DFT results

Formula; Space group; Case; Theory; Calculated band gap [eV]
indium gallium selenide (InGa₂Se₄); P4̄2m, No. 111; (100) plane strained biaxially by +2.4%; HSE06 hybrid DFT; 0.00